{"formula": "Ta3Ru", "sg": "P4/mmm", "xc": "OFR2", "volume [Å³/atom]": 16.6}